DFT results

Tl2MnCl2Br4(101) slab in I4/mmm, #139, 11.4 Å film by PBEsol+DMFT => largest lasting moment of a d shell in the paramagnet 3.336 μB, largest instantaneous moment of a d shell 3.542 μB
TaMn4Al3 intermetallic in P4/mmm, #123 by PBEsol+DMFT => largest lasting moment of a d shell in the paramagnet 2.567 μB, largest instantaneous moment of a d shell 2.954 μB